According to r²SCAN, B_{i} in ferroelectric orthorhombic ZrO2 has a distance from the B atom to its nearest neighbour, O (charge +3) of 1.37 Å and a distance from the B atom to its nearest neighbour, O (charge -1) of 1.47 Å.
According to HSE, an O vacancy with added S near the interface of amorphous HfO2 on amorphous In2O3 (2.0 Å into the amorphous HfO2 from interface 1) (remark: one site in one model; this method missed its lab check) has an isotropic S-33 hyperfine coupling of the atom with the most spin (charge state +1) of 108.5 MHz.